{"formula": "a rearranged form of amorphous Ta2O5 with OH, after adsorbing 3.1 HF per nm²", "case": "1.27 nm² cell", "xc": "HSE06//r2SCAN+rVV10", "remark": "one patch of a glass that a learned potential made", "vacuum level offset between the modified and unmodified surfaces (modified minus unmodified), referenced to the bulk-like region of the slab [eV]": 0.43}
{"formula": "amorphous 1:2:1 indium-gallium-zinc oxide", "case": "O atom (bonded to 2 In and 1 Ga; 2.86 Å from the defect) at an O vacancy (charge +2; the missing O was bonded to 1 In, 1 Ga and 1 Zn; nearest metals Zn at 2.1 Å, Ga at 2.7 Å, In at 2.9 Å, Zn at 3.4 Å and Ga at 3.5 Å)", "xc": "LAK on r2SCAN geometries", "remark": "such values missed their lab check; a learned potential made the glass; includes a lasting rearrangement of the glass", "C_Q(¹⁷O) [MHz]": 4.92}
{"formula": "surface decomposition of SiHI3* to SiHI2* + I* on the Si termination of NiSi2(111)", "xc": "rev-vdW-DF2", "remark": "the saddle is mainly another motion than the bond's breaking", "transition-state Si–I bond length for the bond being broken [Å]": 2.51, "magnitude of the TS imaginary frequency with the slab atoms held fixed [cm^-1]": 111, "Bader charge on the adsorbate in the transition state (net) [e]": -0.12, "ZPE correction to the forward barrier [eV]": -0.01}
{"formula": "α-quartz SiO2", "sg": "P3221", "case": "Pd on Si's site, in its lowest form at each charge", "xc": "DD-r2SCAN", "remark": "the spin is unsure; not checked against measurements", "relaxation volume in charge state 0 [Å3]": 5.1}
{"formula": "clean Cu(111) surface", "case": "surface Cu atom (bonded to 9 Cu, and to I of the adsorbate; level with the adsorbate-free surface's top heavy atom; one of 11 alike) beside reacted GeI4 (split into GeI (on Cu) and 3 × I (on Cu)), 1.14 nm⁻² coverage", "xc": "RPBE ΔSCF on r2SCAN+rVV10 geometries", "remark": "its lab check passed, but had no case like this; other products may be lower", "binding energy E_b of the copper 2p3/2 level with respect to the Fermi energy after calibration to one experimental line [eV]": 932.72, "Cu 2p3/2 core-level shift with respect to the substrate line [eV]": -0.09}
{"formula": "germanium-I", "case": "substitutional Bi atom", "xc": "r2SCAN", "bismuth Bader net charge at a total defect charge of +1 [e]": 0.06}
{"formula": "P42/nmc ZrO2 containing 3.12 cation% Sn and non-compensating O vacancies on 1.56% of the O sublattice", "case": "fully relaxed, single Zr31SnO63 SQS", "xc": "r2SCAN", "remark": "not checked against measurements", "direction-averaged optical permittivity": 5.15}
{"formula": "hydroxylated monoclinic-phase HfO2 (-111), OH site density 2.3 per nm² terminal plus 2.3 per nm² bridging", "case": "reaction O-H* + Ti(OiPr)4 → O-Ti(OiPr)3* + iPrOH (first ligand exchange), slab model with a 1.31 nm² lateral cell", "xc": "rev-vdW-DF2//r2SCAN+rVV10", "remark": "not checked against measurements", "reactant adsorption energy (negative if bound) [eV]": -2.73, "overall reaction energy, from separated reactants to separated products [eV]": -2.52, "reaction energy to the adsorbed product state, referenced to the separated reactants, before desorption [eV]": -2.11}
{"formula": "the reaction COH* → CO* + H* on Al-terminated θ-CuAl2(001)", "xc": "harmonic transition-state theory on RPBE//rev-vdW-DF2", "200 °C forward rate constant, log10(k/s⁻¹)": 1.2, "300 °C forward rate constant, log10(k/s⁻¹)": 3.1, "400 °C forward rate constant, log10(k/s⁻¹)": 4.5, "log10 of the reverse rate coefficient in s⁻¹ per surface site at 300 °C, for unit coverages of the reacting species": 2.8}
{"formula": "Mo(110)-(2×1)-O (θ = 1/2, 3-fold hollow sites)", "case": "S atom (bonded to 3 O and C) of intact adsorbed MeSO3H, 0.89 nm⁻² coverage", "xc": "r2SCAN ΔSCF on r2SCAN+rVV10 geometries", "remark": "not checked against measurements; at best metastable, as a reacted form is lower", "core-level S 2p3/2 binding-energy shift (relative to S bonded to 3 O and C in gaseous MeSO3H, after adding the adsorbate-free surface's work function) [eV]": -1.13, "initial-state part of the S 2p3/2 shift (relative to S bonded to 3 O and C in gaseous MeSO3H, after adding the adsorbate-free surface's work function) [eV]": 0.98, "final-state (screening) part of the S 2p3/2 shift (relative to S bonded to 3 O and C in gaseous MeSO3H, after adding the adsorbate-free surface's work function) [eV]": -2.11}
{"formula": "Cl adatom on Pd(100)", "case": "1.6 Cl atoms per nm², energetically preferred site", "xc": "rev-vdW-DF2", "maximum relaxation distance of any host atom [Å]": 0.07, "elastic strain energy stored in the host lattice [eV]": 0.07}
{"formula": "amorphous Al2O3 surface bearing 7.2 OH groups per nm²", "case": "(cyclopentadienyl)trimethoxohafnium adsorbed, 1.11 nm² of surface per supercell", "xc": "transition-state theory on HSE06-D3(BJ)//r2SCAN+rVV10", "remark": "not checked against measurements; one patch of a glass that a learned potential made; the slab has a lower form", "Arrhenius activation energy of molecular desorption at 250 °C [eV]": 1.85, "150 °C rate constant for desorption as the intact molecule, as log10(k/s⁻¹)": 0.7, "250 °C rate constant for desorption as the intact molecule, as log10(k/s⁻¹)": 5.0, "350 °C rate constant for desorption as the intact molecule, as log10(k/s⁻¹)": 7.8, "450 °C rate constant for desorption as the intact molecule, as log10(k/s⁻¹)": 9.9}
{"formula": "[SnCl2(H2O)2]⁰(aq)", "case": "disphenoidal geometry, multiplicity 1", "xc": "B3LYP-D4/C-PCM with 12 explicit outer waters", "mean length of the Sn–Cl bonds [Å]": 2.579, "mean Sn–O(H2O) bond length [Å]": 2.583, "total number of HBs donated to the outer solvating waters": 4, "number of solute–outer water hydrogen bonds with the solute as acceptor": 5}
{"formula": "gas-phase reaction MeCpH → cyclo[C(CH2)CHCHCHCH] + H2", "case": "MeCpH: 1-methylcyclopentadiene", "xc": "optB88-vdW//PBE0-D3(BJ)", "remark": "not checked against measurements", "298 K enthalpy of reaction [kJ/mol]": 101.8}
{"formula": "the gas-phase reaction B(NEt2)3 → B(NHEt)(NEt2)2 + C2H4", "xc": "CCSD(T)//PBE0-D3(BJ)", "remark": "not checked against measurements", "single-step barrier height in enthalpy at 298 K [kJ/mol]": 293.1}
{"formula": "zinc-blende GaP", "sg": "F-43m", "case": "B on Ga's site, neutral", "xc": "r2SCAN + T-matrix and Boltzmann transport", "remark": "this method missed its lab check", "defect concentration for a 10% reduction in lattice thermal conductivity at 300 K [per cm³]": 1.2e+19, "defect concentration for a 50% reduction in lattice thermal conductivity at 300 K [per cm³]": 1.6e+20}
{"formula": "OH-terminated a-WO3 (4.1 OH/nm²) as a model for tungsten native oxide", "case": "MoF6 adsorbed, 1.46 nm² of surface per supercell", "xc": "ωB97M-V//r2SCAN+rVV10", "remark": "not checked against measurements; one patch of a glass that a learned potential made", "molecular ΔE_ads (negative for binding) [eV]": -0.51}
{"formula": "Si dangling bond back-bonded to two Si and one O near the HfO2/Si(001) interface", "case": "0.4 Å into the Si from interface 1, the upper (001) face of Si against HfO2, total charge 0, reaction: Si• + HF → Si-F + H", "xc": "LC-ωPBE", "remark": "one path at one site in one model; the released atom ends up bonded, not free; an end point may not be fully relaxed; the path dips below its start; the reactants have a lower arrangement; not checked against measurements", "reaction energy ΔE_r (E_FS − E_IS) [eV]": -0.99}
{"formula": "gas-phase ion-pair formation e⁻ + AcOMe → CH3C(O)OCH2⁺ + H⁻ + e⁻", "case": "parent molecule: methyl acetate", "xc": "PBE0-D3(BJ)//ωB97X-D3(BJ)", "remark": "not checked against measurements", "E_th (thermochemical, 0 K) [eV]": 10.81}
{"formula": "Al(CH3)3Cl(ads) → Al(CH3)2Cl(ads) + CH3(ads) on mixed-terminated (Al/Rh) RhAl(110)", "xc": "harmonic transition-state theory on r2SCAN+rVV10//rev-vdW-DF2", "remark": "the same calculation in rev-vdW-DF2 missed its lab check on barriers", "log10 of the reverse rate coefficient in s⁻¹ per surface site at 300 °C, for unit coverages of the reacting species": 4.3}
{"formula": "SiGe (space group F-43m) doped with Sb to 1.5×10²¹ cm⁻³ (6.25% substitution of Ge)", "case": "ordered alloy, periodically repeated neutral dopants, lattice constants fixed at the undoped r2SCAN values, no SOC", "xc": "r2SCAN", "remark": "the same calculation in HSE06 missed its lab check", "optical mass for the same number of electrons added to the frozen bands of the undoped host [m_0]": 0.393, "ħω_p (unscreened, undoped host in the RBA, equal electron density) [eV]": 2.27}
{"formula": "one Na atom on free-standing monolayer h-BN with a 21.8° tilt boundary of pentagons and heptagons, with B-B bonds", "case": "where it lands from above", "xc": "r2SCAN+rVV10", "remark": "this method missed its lab check", "height relative to the layer mid-plane (negative below) [Å]": 2.45}
{"formula": "gaseous Nb(SiH3)I4", "xc": "ωB97X-D3(BJ)", "dipole moment [D]": 0.71}
{"formula": "amorphous TiO2 with 4.1 OH per nm²", "case": "reaction [C5H7O2]* + Ru(tmm)(CO)3 → [C5H7O2]Ru(tmm)(CO)2* + CO (Ru(tmm)(CO)3 = tricarbonyl(trimethylenemethane)ruthenium) at a full inhibitor layer of acetylacetone (enol) (bound by Hacac + OH* → C5H7O2* + H2O; 2.0 per nm²), 1.46 nm² cell, gas at 10 Pa", "xc": "transition-state theory on HSE06-D3(BJ)//r2SCAN+rVV10", "remark": "not checked against measurements; one patch of a glass that a learned potential made; with estimated vibrations", "activation energy of the reaction from the adsorbed state, from the local Arrhenius slope at 250 °C [eV]": 1.82, "common logarithm of the forward reaction rate coefficient (per second, from the adsorbed state) at 250 °C": -4.8, "base-10 logarithm of the reverse rate coefficient in s⁻¹ at 250 °C": 9.7, "Arrhenius activation energy for desorption of the gaseous product at 250 °C [eV]": 0.18, "base-10 logarithm of the product desorption rate constant in s⁻¹ at 250 °C": 10.9, "log10 of the reaction probability per impingement at T = 250 °C": -14.5}